Calculated properties

bare Cu(111), C atom (bonded to H and 2 C; one of 5 alike) of intact adsorbed SiPh(OMe)3, coverage 0.67 per nm² / PBEsol ΔSCF on r2SCAN+rVV10 geometries (remark: its lab check passed, but had no case like this) / C 1s core-level binding energy relative to EF (calibrated against one experimental peak): 284.34 eV
monoclinic Ga2O3, Ca_Ga-v_O complex, charge 0, spin 1/2, on the O site with 3 Ga at a mean 1.91 Å and the Ga site with 6 O at a mean 2.00 Å, about C1 symmetry, nucleus: Ca with 5 O at 2.14 to 2.31 Å, part of the defect, 3.21 Å from the atom with the most spin / r2SCAN on HSE06 geometries (remark: this charge is never the stable one) / eQV_zz/h for ⁴³Ca: -7.06 MHz / atomic spin population (Voronoi partitioning): 0.087 electrons
the gas-phase dissociative ionization e⁻ + GeMe3(OSiH3) → GeMe2(OSiH3)⁺ + CH3 + 2 e⁻ / CCSD(T)//ωB97X-D3(BJ) (remark: not checked against measurements) / thermodynamic threshold energy at 0 K: 9.97 eV
Si dangling bond (backed by three Si) with added H near the interface of HfO2/SiO2 on Si(001), in the silicon, 0.6 Å away from interface 1 with SiO2, top (001) face / DFT (r2SCAN) (remark: one site in one model; this method missed its lab check) / silicon-hydrogen bond length, charge state 0: 1.492 Å / harmonic Si-H stretch wavenumber, charge state 0: 2163 cm^-1 / anharmonic Si–H stretching frequency, charge state 0: 2093 cm^-1 / harmonic Si–deuterium stretch wavenumber, q = 0: 1556 cm^-1 / anharmonic ν(Si-D), q = 0: 1520 cm^-1
a free-standing (001) film of 6 cation layers cut from monoclinic (P21/c) Hf0.5Zr0.5O2, Hf and Zr in alternate planes, 2×1 cell, bare, doped with 2 N for O and 1 O vacancy per 53 Å² cell, dopants in the second cation layer at the face with the lower vacuum level before doping / LDA on r2SCAN+rVV10 geometries (remark: the same calculation in r2SCAN+rVV10 missed its lab check; the doped film is only metastable with the dopants in the middle) / energy of segregation from the center of the slab (negative if exothermic): -0.021 eV per N
H2O* → OH* + H* on Rh(111) precovered with 1.3 hfac nm⁻², 1.57 nm² cell, hfac: hexafluoroacetylacetonate / r2SCAN+rVV10//rev-vdW-DF2 (remark: not checked against measurements; the slab's lower magnetic state isn't used) / reaction energy for separately adsorbed reactants and products: 0.31 eV
reactant complex of the gas-phase reaction Ru(C2H5)Cp(CO)2 + SiF(OH)(OSiH3)2 → Ru(OSiF(OSiH3)2)Cp(CO)2 + C2H6, singlet; second reactant: a molecular model of a silanol beside a fluoride; surface modeled: silica / ωB97M-V//ωB97X-D3(BJ) (remark: not checked against measurements) / relative enthalpy at 298 K (vs. separated reactants): -25.8 kJ mol⁻¹
W(110) (clean surface), P atom (bonded to 3 H, and to W of the surface) of intact adsorbed PH3, adsorbed at a surface density of 0.88 × 10¹⁴ per cm² / RPBE ΔSCF on r2SCAN+rVV10 geometries (remark: its lab check passed, but had no case like this; at best metastable, as a reacted form is lower) / P 2p3/2 core-level binding energy relative to EF (calibrated against one experimental peak): 130.63 eV